First-principles data

r2SCAN meta-GGA run on Mg at the Σ11 (113)[1-10] symmetric tilt grain boundary in fcc Rh, one solute atom per 0.84 nm² (remark: not checked against measurements) finished: energy change on moving the solute from a substitutional site in bulk Rh to its most stable site on either fracture surface = -0.89 eV